DFT results

| Formula | Space group | System | Method | Work function [eV] |
|---|---|---|---|---|
| monoclinic Ca3Sn4Zn2(001) surface | C2/m | top layer Sn, then Ca | r2SCAN meta-GGA | 4.2 |
| tetragonal AgMn4O8(100) surface | I4/m | top layer half a layer of Ag, then O | r2SCAN meta-GGA | 5.1 |
| orthorhombic NiO4Zn2(110) surface | Imma | top layer Zn, then ZnNiO4 | r2SCAN meta-GGA | 5.3 |
| rhombohedral CN3Ti4(01-15) surface | R-3m | top layer half a layer of N, then Ti, N, Ti and C | r2SCAN meta-GGA | 3.5 |
| monoclinic Al6CoFe5(011) surface | P2/m | top layer half a layer of Fe, then Al and Fe | r2SCAN meta-GGA | 4.2 |
| cubic AmSb(110) surface | Fm-3m | top layer AmSb, then AmSb | r2SCAN+rVV10 | 3.8 |
| Ba8As5Se | I-4 | (101) surface, ending in Ba over As, 2 Ba, As, Ba, As, Ba and As | r2SCAN+rVV10 | 2.7 |
| CaPtSi3 | I4mm | (101) surface, ending in Ca over Si | r2SCAN meta-GGA | 2.2 |